Zr3O (R-3c) by rev-vdW-DF2 (remark: not checked against measurements) -> harmonic formation enthalpy at 298 K relative to solid Zr and gaseous O2 at 1 bar -1.487 eV/atom
monoclinic PtF5 (P21/c) by r2SCAN+rVV10//rev-vdW-DF2 (remark: not checked against measurements; open d shells are described poorly without a U) -> harmonic formation enthalpy at 298 K relative to solid Pt and gaseous F2 at 1 bar -1.314 eV/atom